Computed values

[PBEsol on HSE06 geometries] alpha-quartz silica, Pt_Si, charge +1, spin 1/2, about C2 symmetry, nucleus: Si with 4 O at 1.60 to 1.62 Å, 5.63 Å from the atom with the most spin, mean of 2 alike (remark: the ground state is unsure; the isotropic part lacks core polarization): isotropic part of the ²⁹Si hyperfine tensor = 0.80 MHz, anisotropic ²⁹Si hyperfine constant b (A∥ = a + 2b) = -0.15 MHz
[r²SCAN on HSE06 geometries] diamond cubic silicon (Fd-3m, no. 227), nearest-neighbor V_Si–Li_i pair, charge +1, spin 1, about Cs symmetry, nucleus: Si with 3 Si at 2.31 to 2.35 Å and 1 Li at 2.46 Å, with the most spin, mean of 2 alike (remark: the isotropic part lacks core polarization): isotropic part of the ²⁹Si hyperfine tensor = -53.2 MHz, anisotropic ²⁹Si hyperfine constant b (A∥ = a + 2b) = -23.1 MHz
[HSE06] β-silicon nitride, Ti_i, charge 0, spin 1, about Ci symmetry, nucleus: Si with 4 N at 1.73 to 1.74 Å, 3.47 Å from the atom with the most spin, mean of 2 alike, the lower in isotropic coupling's size of 2 such (remark: this charge is never the stable one; the isotropic part lacks core polarization): isotropic part of the ²⁹Si hyperfine tensor = -2.28 MHz, anisotropic ²⁹Si hyperfine constant b (A∥ = a + 2b) = 0.54 MHz
[PBEsol on HSE06 geometries] 4H-SiC (P63mc), W on Si's site, 4H polytype, charge +1, spin 1/2, on the quasi-cubic site of Si, about Cs symmetry, nucleus: Si with 4 C at 1.88 to 1.91 Å, 3.17 Å from the atom with the most spin, mean of 2 alike (remark: the isotropic part lacks core polarization): isotropic part of the ²⁹Si hyperfine tensor = -20.0 MHz, anisotropic ²⁹Si hyperfine constant b (A∥ = a + 2b) = -1.11 MHz